Calculations on the product complex of the gas-phase protolysis Nb((CH3)3CN)(N(CH3)2)3 + HCl → Nb((CH3)3CN)(N(CH3)2)2Cl + HN(CH3)2 (multiplicity = 1) with PBE0-D3(BJ)//ωB97X-D3(BJ) (remark: not checked against measurements) yield an enthalpy at 298 K with respect to the infinitely separated reactants of -154.1 kJ mol⁻¹.

Calculations on the reactant complex of the gas-phase insertion RuCl2(CO)3 + SiH2 → Ru(SiH2Cl)Cl(CO)3 (singlet) with ωB97M-V//ωB97X-D3(BJ) (remark: not checked against measurements) yield an enthalpy at 298 K with respect to the infinitely separated reactants of -228.8 kJ mol⁻¹.

With PBE0-D3(BJ)//ωB97X-D3(BJ), we obtain for the encounter complex in the gas-phase addition reaction of MoO2Br2 with NH3 yielding MoO(NH2)(OH)Br2 (multiplicity = 1) (remark: not checked against measurements) an enthalpy at 298 K with respect to the infinitely separated reactants of -65.4 kJ mol⁻¹.

With PBE0-D3(BJ)//ωB97X-D3(BJ), we obtain for the reactant-side complex (gas-phase ligand exchange, TaBr5 + SiH3N(CH3)2 → Ta(N(CH3)2)Br4 + SiH3Br) (multiplicity = 1) (remark: not checked against measurements) an enthalpy at 298 K with respect to the infinitely separated reactants of -68.8 kJ mol⁻¹.

With PW6B95-D3(BJ)//ωB97X-D3(BJ), we obtain for the product complex of the gas-phase ligand exchange Cu(P(CH3)3)(acac) + AlH3 → CuH(P(CH3)3) + AlH2(acac) (singlet; acac: acetylacetonate) (remark: not checked against measurements) an enthalpy at 298 K with respect to the infinitely separated reactants of -215.0 kJ mol⁻¹.

Calculations on the initial complex of MoBr4 with Si2H6 on the gas-phase ligand-exchange pathway to MoHBr3 + SiH3SiH2Br (triplet electronic state) with ωB97M-V//ωB97X-D3(BJ) (remark: not checked against measurements) yield an enthalpy at 298 K with respect to the infinitely separated reactants of -11.1 kJ mol⁻¹.

With ωB97M-V//ωB97X-D3(BJ), we obtain for the reactant complex of the gas-phase abstraction Ru(chd)(CO)3 + CH3 → Ru(cyclo[CH2CHCHCHCHCH])(CO)3 + CH4 (doublet; chd: 1,3-cyclohexadiene) (remark: not checked against measurements) an enthalpy at 298 K with respect to the infinitely separated reactants of -3.0 kJ mol⁻¹.

Calculations on the pre-reaction complex of the gas-phase reaction HfI4 + HOSiH2OSiH2OH → Hf(OSiH2OSiH2OH)I3 + HI (singlet; second reactant: a molecular model of a pair of neighbouring silanols; surface modeled: silica) with ωB97M-V//ωB97X-D3(BJ) (remark: not checked against measurements) yield an enthalpy at 298 K with respect to the infinitely separated reactants of -120.9 kJ mol⁻¹.

With PBE0-D3(BJ)//ωB97X-D3(BJ), we obtain for the reactant complex of the gas-phase abstraction Al(CH3)2Cl + OH → Al(CH2)(CH3)Cl + H2O (doublet) (remark: not checked against measurements) an enthalpy at 298 K with respect to the infinitely separated reactants of -217.6 kJ mol⁻¹.

Calculations on the initial complex of WOF4 with AlCl3 on the gas-phase ligand-exchange pathway to WOClF3 + AlCl2F (multiplicity = 1) with PW6B95-D3(BJ)//ωB97X-D3(BJ) (remark: not checked against measurements) yield an enthalpy at 298 K with respect to the infinitely separated reactants of -75.2 kJ mol⁻¹.

Calculations on the reactant complex of the gas-phase abstraction Nb((CH3)3CN)(N(CH3)2)3 + H → Nb((CH3)3CN)(CH3NCH2)(N(CH3)2)2 + H2 (multiplicity = 2) with PBE0-D3(BJ)//ωB97X-D3(BJ) (remark: not checked against measurements) yield an enthalpy at 298 K with respect to the infinitely separated reactants of -36.9 kJ mol⁻¹.

With PBE0-D3(BJ)//ωB97X-D3(BJ), we obtain for the reactant complex of the gas-phase ligand exchange ScCl3 + Al(CH3)3 → Sc(CH3)Cl2 + Al(CH3)2Cl (singlet) (remark: not checked against measurements) an enthalpy at 298 K with respect to the infinitely separated reactants of -81.6 kJ mol⁻¹.

Calculations on the prereaction complex for gas-phase formation of Ni(C2H5)I(CO)3 from Ni(CO)3 and CH3CH2I by oxidative addition (OA) (multiplicity = 1) with r2SCAN-D4//ωB97X-D3(BJ) (ωB97X-V for some structures) (remark: not checked against measurements) yield an enthalpy at 298 K with respect to the infinitely separated reactants of -59.0 kJ mol⁻¹.

With r2SCAN-D4//ωB97X-D3(BJ), we obtain for the product complex of the gas-phase abstraction Cu(acac)2 + OH → Cu(CH3C(O)CHC(CH2)O)(acac) + H2O (triplet; acac: acetylacetonate) (remark: not checked against measurements) an enthalpy at 298 K with respect to the infinitely separated reactants of -135.5 kJ mol⁻¹.

With r2SCAN-D4//ωB97X-D3(BJ), we obtain for the reactant complex of the gas-phase oxidative addition Mo(CH2CHCH2)Cp(CO) + CH3OH → MoH(CH2CHCH2)(CH3O)Cp(CO) (multiplicity = 1) (remark: not checked against measurements) an enthalpy at 298 K with respect to the infinitely separated reactants of -90.3 kJ mol⁻¹.

Calculations on the encounter complex in the gas-phase protolytic reaction of ZnCl2 with HCOOH yielding Zn(HCOO)Cl and HCl (multiplicity = 1) with PBE0-D3(BJ)//ωB97X-D3(BJ) (remark: not checked against measurements) yield an enthalpy at 298 K with respect to the infinitely separated reactants of -80.1 kJ mol⁻¹.

With r2SCAN-D4//ωB97X-D3(BJ), we obtain for the reactant complex of the gas-phase ligand exchange MoBr4 + AlH(CH3)2 → MoHBr3 + Al(CH3)2Br (triplet) (remark: not checked against measurements) an enthalpy at 298 K with respect to the infinitely separated reactants of -35.2 kJ mol⁻¹.

With PW6B95-D3(BJ)//ωB97X-D3(BJ), we obtain for the product complex of the gas-phase abstraction Ni(dmap)2 + OH → Ni(CH3N(CH3)CH2C(CH3)O)(dmap) + H2O (doublet; dmap: 1-dimethylamino-2-propoxide) (remark: not checked against measurements) an enthalpy at 298 K with respect to the infinitely separated reactants of -210.6 kJ mol⁻¹.

With ωB97M-V//ωB97X-D3(BJ), we obtain for the product complex of the gas-phase ligand exchange Ta(CH3O)5 + AlH3 → TaH(CH3O)4 + AlH2(CH3O) (singlet) (remark: not checked against measurements) an enthalpy at 298 K with respect to the infinitely separated reactants of -194.3 kJ mol⁻¹.

Calculations on the reactant complex of the gas-phase ligand exchange SiH3N(CH3)2 + Zn(C2H5)2 → SiH2(CH2CH3)(N(CH3)2) + ZnH(C2H5) (multiplicity = 1) with r2SCAN-D4//ωB97X-D3(BJ) (remark: not checked against measurements) yield an enthalpy at 298 K with respect to the infinitely separated reactants of -31.7 kJ mol⁻¹.

With PBE0-D3(BJ)//ωB97X-D3(BJ), we obtain for the MoHCl4···SiCl(OSiH3)3 product complex formed from MoCl5 and SiH(OSiH3)3 in the gas phase (doublet; second reactant: a molecular model of a hydride; surface modeled: silica) (remark: not checked against measurements) an enthalpy at 298 K with respect to the infinitely separated reactants of -77.1 kJ mol⁻¹.

With PBE0-D3(BJ)//ωB97X-D3(BJ), we obtain for the encounter complex in the gas-phase addition reaction of WO2Cl2 with NH3 yielding WO(NH2)(OH)Cl2 (multiplicity = 1) (remark: not checked against measurements) an enthalpy at 298 K with respect to the infinitely separated reactants of -81.6 kJ mol⁻¹.

With PBE0-D3(BJ)//ωB97X-D3(BJ), we obtain for the reactant complex of the gas-phase abstraction Ru(EtCp)(dmpd) + H → Ru(CH3C(CH2)CHC(CH2)CH2)(EtCp) + H2 (doublet; dmpd: 2,4-dimethylpentadienyl) (remark: not checked against measurements) an enthalpy at 298 K with respect to the infinitely separated reactants of -75.9 kJ mol⁻¹.

Calculations on the reactant complex of the gas-phase ligand exchange Al(CH3)2Cl + AlCl3 → Al(CH3)Cl2 + Al(CH3)Cl2 (multiplicity = 1) with ωB97M-V//ωB97X-D3(BJ) (remark: not checked against measurements) yield an enthalpy at 298 K with respect to the infinitely separated reactants of -135.4 kJ mol⁻¹.